At the MS-B86bl level, a neutral As-on-Al antisite (site 2 of 2) in InAl2BAs4 [R3m] (32-atom cell, from the pure elements) (remark: doubtful: it includes the strain energy of another functional's geometry) shows an energy of formation of 2.4 eV.

At the HISS+SOC level, AlHfNbO₆(100) surface [P4₂nm, no. 102] (d_slab = 4.7 Å) (remark: doubtful: it includes the strain energy of another functional's geometry) shows a γ_surf of 1.2 J/m².

At the HSE06 hybrid DFT level, neutral Hᵢ in Cd₄Se₃Te [Pm, no. 6] (32-atom simulation cell, with respect to the elemental phases) (remark: doubtful: it includes the strain energy of another functional's geometry) shows an energy of formation of 2.2 eV.

At the r2SCAN+D3(BJ) level, Nb3VS12 [P1] (remark: doubtful: it includes the strain energy of another functional's geometry) shows an E_f of -1.0 eV per atom.

According to HSE06 hybrid DFT, the (100) surface of Rb4IrO4 [I4/m] (8.2 Å film) (remark: not the ground state) has a γ_surf of 0.4 J/m².

According to GGA-PBEsol, Al₃Ge₂Mg₃Zn(101̄0) surface [P6̄2m, no. 189] (d_slab = 5.8 Å) has a γ_surf of 1.0 J/m².

According to HSEsol, neutral V_Zn in MoTa₂Zn [P4/mmm, no. 123] (32-atom host supercell) has an average DOS within approximately ±0.4 eV of the Fermi level of 0.407 states/eV per atom.

According to PET-OMat-S (machine-learned potential), neutral V_Mo (15-fold site) in Fe₃Mo₄ [Cmmm, no. 65] (42-atom host supercell, Fe-rich regime) has an energy of formation of 3.1 eV.